When the second transition state in the aqueous cleavage of the Si-Si bond of Si(GeH3)(SiH3)(OH)-SiH3 (a cluster model of SiGe) by water (3 further explicit waters, in pure water, direct path with no adduct; at this point: H transfer) is calculated with ωB97M-V/SMD//B3LYP-D4, the intrinsic atomic orbital charge on the central Si is 1.10 e and the intrinsic atomic orbital charge on the leaving Si is -0.06 e.

We ran transition-state theory on r2SCAN+rVV10 on the reaction CoCp(CO)2 → C7H4CoO2* + H* (by C-H scission; CoCp(CO)2 = dicarbonyl(cyclopentadienyl)cobalt) at a full inhibitor layer of bis(dimethylamino)dimethylsilane (bound by SiMe2(NMe2)2 → SiC6H17N2* + ½ H2; 1.9 per nm²) on bare Ru(0001) surface (1.57 nm² supercell, gas pressure 10 Pa) (remark: not checked against measurements; an unconfirmed saddle; the inhibitors move aside, over an unknown barrier; with estimated vibrations) and found that its log10 of the prefactor of the reaction from the adsorbed state in s⁻¹ (250 °C) is 11.6 and its log10 of the rate constant of the reaction from the adsorbed state in s⁻¹ (250 °C) is 1.8.

When the reaction of [BF(OH)$_{3}$]⁻ with HF in water to give [BF$_{2}$(OH)$_{2}$]⁻ and H$_{2}$O (in pure water, 1 M undissociated molecules, continuum solvation only) is calculated with ωB97M-V/SMD//B3LYP-D4 (remark: ωB97M-V favors borates' fluorination far too much, to judge by measurements; the continuum hydrates HF too weakly), the Gibbs energy of reaction at 25 °C is -54.4 kJ/mol and the electronic energy of reaction is -61.6 kJ/mol.

We ran hybrid DFT (HSE06) on wz-Al$_{0.75}$Sc$_{0.25}$N with a cation-site In concentration of 8.33% (zero stress, one Al$_{32}$Sc$_{12}$In$_{4}$N$_{48}$ special quasirandom structure (SQS)) (remark: the same calculation in r2SCAN+rVV10 missed its lab check) and found that its electromechanical coupling kt² is 13.9 %.

We ran ωB97M-V//ωB97X-D3(BJ) on the gas-phase dissociation RhCp(cod) → Rh(cod) + Cp (cod: 1,5-cyclooctadiene) (remark: not checked against measurements) and found that its bond dissociation energy at 0 K is 3.93 eV.

We ran DFT (r2SCAN) on GB diffusion of Ti in bcc Mo (along the Σ5(310)[001] STGB) (remark: this method missed its lab check) and found that its segregation energy from its most stable site in bulk Mo (negative if bound) is 0.05 eV.

When the gas-phase ion-pair formation e⁻ + InMe(OH2) → InMe⁻ + H2O⁺ + e⁻ is calculated with PBE0-D3(BJ)//ωB97X-D3(BJ) (remark: not checked against measurements), the thermochemical threshold energy at 0 K is 12.40 eV.

When oxygen interstitial defect in a-In-Ga-O, In/Ga = 3/1 (at a site where it rests at charge 0 as a peroxide ion, with O bonded to In at 2.18 Å, In at 2.20 Å, In at 2.37 Å, and O bonded to Ga at 2.14 Å, In at 2.19 Å, Fermi level at the conduction band minimum, against ½O2) is calculated with hybrid DFT (HSE06) (remark: a learned potential made the glass; not checked against measurements, and a related check on crystals missed; a single hole may be bound too weakly; one site in one model), the formation energy (charge -1) is 1.32 eV.

When the second transition state in the aqueous cleavage of the Si-C bond of SiF3-CH3 (a cluster model of a low-k organosilicate) by HF2⁻ (no further explicit waters, etchant at 1 mol/L, associative path; at this point: Si-F forms, Si-C breaks and H transfer) is calculated with B3LYP-D4/C-PCM, the Si-C distance (bond to the leaving group) is 2.085 Å, the magnitude of the imaginary frequency is 1088 cm-1, the Si-F distance (forming bond) is 2.240 Å and the angle between the forming bond and the bond to the leaving group is 72 degrees.

When an O atom (bonded to 1 In, 1 Ga and 1 Zn; 3.92 Å from the defect) at an O vacancy holding one H (charge -1; as H on metal; the missing O was bonded to 2 In and 1 Ga; nearest metals Zn at 1.7 Å, In at 2.0 Å, In at 2.5 Å, Zn at 3.0 Å and Ga at 3.5 Å) in amorphous InGaZnO4 (cooled at 270 K/ps) is calculated with LAK on r2SCAN geometries (remark: such values missed their lab check; a learned potential made the glass; it may ionize in a larger cell; metals trap two of the electrons, and in HSE06 such forms are almost never as stable as charge +1), the quadrupole coupling C_Q of ¹⁷O is 3.92 MHz.

We ran PBEsol on r2SCAN+rVV10 geometries on Y_Zr–V_O complex at the 180° (100) domain wall in orthorhombic Pca2_1 ZrO$_{2}$ (with the tetragonal pattern reversed and the polar layers in register, charge +1, defect at (0, 0, 0) and (0.25, -0.25, -0.25) of the non-polar parent's cell, 3-fold O site, one defect per 51 Å² of wall, wall moving with oxygen crossing the cation plane) (remark: not checked against measurements; the wall slides freely from some places; a well on the path isn't counted; uncorrected for its images' field, which can attract the wall) and found that its highest overall climb for the wall to pass the defect (easier direction) is 0.975 eV and its highest overall climb for the wall to pass the defect (harder direction) is 1.114 eV.

When MoO2Cl2 adsorbed on bare tetragonal W2N(001), of the β-Mo2N type (1.46 nm² cell) is calculated with r2SCAN+rVV10 (remark: not checked against measurements; the slab has a lower form), the molecular adsorption energy (negative if bound) is -6.95 eV.

We ran HSE06 (relaxed in HSE06) + transition-state theory with r2SCAN prefactors on missing oxygen atom in amorphous In-Ga-Zn oxide with In, Ga and Zn in the atomic ratio 1:4:1 (independent structural model 1 with 174 atoms) (remark: a learned potential made the glass; not checked against measurements; corrected for the glass's own relaxation; a lower path may be missing) and found that its log10 of the defect's diffusivity in cm²/s (at 100 °C, Fermi level at the conduction band minimum, with trapping at charge 0) is -33.2, its log10 of the defect's diffusivity in cm²/s (at 200 °C, Fermi level at the conduction band minimum, with trapping at charge 0) is -26.8, its log10 of the defect's diffusivity in cm²/s (at 300 °C, Fermi level at the conduction band minimum, with trapping at charge 0) is -22.7 and its log10 of the defect's diffusivity in cm²/s (at 400 °C, Fermi level at the conduction band minimum, with trapping at charge 0) is -19.7.

When the reaction [C6H6N]* + Mo(C6H6)2 → [C6H6N]Mo(C6H6)* + C6H6 at a full inhibitor layer of aniline (bound by aniline + OH* → C6H6N* + H2O; 4.5 per nm²) on amorphous Al$_{2}$O$_{3}$ with 7.2 OH/nm² (1.11 nm² periodic slab model) is calculated with HSE06-D3(BJ)//r2SCAN+rVV10 (remark: not checked against measurements; a structure isn't fully relaxed; one patch of a glass that a learned potential made; the slab has a lower form), the reaction energy (from the separated reactants to the adsorbed products) is 1.99 eV and the reaction energy (from the separated reactants to the separated products) is 2.26 eV.

We ran CCSD(T)//PBE0-D3(BJ) on the gas-phase reaction CoCp(CO)2 + HF → CoF(CO)2 + CpH (remark: not checked against measurements; the saddle lies below the separated products; a large T1 diagnostic; the products need a change of spin; the barrier from the reactants' complex may be much higher) and found that its activation enthalpy at 298 K (one step, from separated reactants) is 161.9 kJ/mol.

We ran RPBE//rev-vdW-DF2 on the decomposition of adsorbed hexafluoroacetylacetonate to adsorbed CF$_{3}$C(O)CC(CF$_{3}$)O and adsorbed H on Cu(111) (hfac: hexafluoroacetylacetonate) and found that its activation barrier from the adsorbed reactant is 1.30 eV.